First-principles data

Formula; Symmetry; Case; Theory; Remark; γ_surf [J/m^2]; experiment
Sr4PtBO3N; Imm2; (013) surface; r2SCAN+rVV10; -; 0.82; -
(109) Sr3Al10Si2 surface; I4/mmm; -; r2SCAN; -; 0.75; -
(001) K3Gd3O5NH surface; Cmc2_1; -; r2SCAN; may be polar; 0.61; -
SiB12C2; Cm; (021) surface; r2SCAN; may be polar; 3.01; -
(13-3) InAl2Sb3 surface; Cc; -; r2SCAN+rVV10; -; 0.69; -
(103) Sc3TaFe8 surface; P-4m2; -; r2SCAN; -; 2.29; -
(001) post-perovskite CaPtO3 surface; -; -; r2SCAN+rVV10; -; 2.00; -
PdSb2; Pa-3; (111) surface; r2SCAN; -; 0.85; -
NiSnP2S6; R3; (0001) surface; r2SCAN+rVV10; -; 0.13; -
(11-20) Li2Ga2TiGeO8 surface; R3; -; r2SCAN; may be polar; 1.40; -
CuGa2O2(PO4); C2/m; (13-1) slab; r2SCAN; -; 0.66; -
(0001) Zr3Ta2Ga3C surface; P6_3/mcm; -; r2SCAN; -; 2.34; -
(101) ScTi8O6 surface; P2/m; -; r2SCAN; -; 1.60; -
(10-11) SnCN2 surface; R-3m; -; r2SCAN+rVV10; perhaps lowered by a distortion; 0.02; -
(013) TaIr2 surface; Pnma; -; LDA; -; 2.79; -
AgGaO2; Pna21; (320) surface; r2SCAN; may be polar; 1.02; -
(111) BeBCN3 surface; C222_1; -; r2SCAN; may be polar; 2.84; -
(111) TlInCl2 surface; Amm2; -; r2SCAN+rVV10; -; 0.21; -
Bi2InTaO7; Imma; (101) surface; r2SCAN; perhaps lowered by a distortion; 0.75; -
(130) NaBa2Y3Ag3Te9 surface; Cmcm; -; PBEsol; -; 0.39; -
(211) B14As3P11 surface; C2; -; r2SCAN+rVV10; -; 2.18; -
(101) CuAu2O4 surface; I4_1/a; -; r2SCAN+U+rVV10; may be polar; 1.55; -
(0001) Na3Ta8N12 surface; P-31m; -; r2SCAN; -; 1.18; -
BaHf15O31; P1; (011) surface; r2SCAN; may be polar; 1.15; -
(111) Sr16Bi8Sc6InRhO48 surface; P-1; -; r2SCAN; may be polar; 1.24; -
(310) Ca5Pd24Ag3 surface; Cmm2; -; r2SCAN; -; 1.29; -
(010) K2PbO2 surface; P-1; -; r2SCAN; -; 0.26; -
(101) Ho3Pt2 surface; P4/mbm; -; r2SCAN; -; 1.26; -
(211) Heusler Co2FeGe surface; Fm-3m; -; r2SCAN; -; 2.26; -
(221) TiO2-II surface; Pbcn; -; r2SCAN; -; 1.18; TiO2 (rutile, P42/mnm): mean surface energy 2.2 J/m² (calorimetry)
KNb2O4; Pmmn; (010) surface; PBEsol; -; 0.47; -
(10-14) SrCa3P2I2 surface; R-3m; -; r2SCAN; -; 0.74; -